Calculations on the 12 O atoms (those within 4 Å of the defect) at an O vacancy (charge 0; the missing O was bonded to 2 Ga and 1 Zn; nearest metals Ga at 2.1 Å, Ga at 2.4 Å, Zn at 2.6 Å, In at 3.6 Å and In at 3.6 Å) in amorphous InGaZnO4 of low density (4.75 g/cm³) with r2SCAN (remark: not checked against measurements; a learned potential made the glass) yield an average initial-state O 1s core-level binding energy shift relative to the same atoms in the defect-free structure of 0.05 eV.